DFT results

| Crystal | Symmetry | System | Functional | Remark | Result |
|---|---|---|---|---|---|
| B1 NY | - | uniaxial strain ∥ [110]: +1.6%, transverse dimensions constant | DFT-PBEsol | - | strain energy 3.560 meV per atom; σ (uniaxial, tension positive) 5.248 GPa |
| InGaS2 | P-6m2 | - | PBE+D3(BJ) | doubtful | Voigt-Reuss-Hill Poisson ratio ν_VRH 0.254 |
| half-Heusler BiNiSc | - | - | MACE-MPA-0 (machine-learned potential) | - | lowest zone-center optical phonon frequency (negative if imaginary) 166.5 cm-1 |
| hexagonal ordered MoS0.5Se1.5 | No. 187 | - | GFN1-xTB (tight binding) | doubtful: it relaxed to a cell whose proportions differ from the given one's by over 8% | computed band gap Eg 0.34 eV |